{"compound": "Ca₅MgS₆", "space_group": "C2/m", "method": "HSE06 hybrid DFT", "computed bandgap [eV]": 3.54}
{"compound": "Bi4MnSe7", "space_group": "Cm", "method": "r2SCAN+rVV10", "Bi 6s orbital occupancy per atom": 2.0, "DOS-weighted average of E − E_VBM over occupied Bi 6s states [eV]": -10.56, "Bi 6p orbital occupancy per atom": 2.3, "Mn 3d orbital occupancy per atom": 5.3, "DOS-weighted average of E − E_VBM over occupied Mn 3d states [eV]": -2.99, "Se 4p orbital occupancy per atom": 4.6}